compound & space group & case & theory & result \\
\hline
WYN$_3$ & P2$_1$/m & electron carriers & r2SCAN + SOC & highest power factor over relaxation time (300 K) 3.6 ×10¹⁰ W/(m K² s); highest power factor over relaxation time (600 K) 9.4 ×10¹⁰ W/(m K² s); highest power factor over relaxation time (900 K) 15 ×10¹⁰ W/(m K² s) \\
InCl$_3$ & C2/m & - & r2SCAN+rVV10 & rms displacement along one axis at 298 K (In) 0.139 Å; rms displacement along one axis at 298 K (Cl) 0.154 Å \\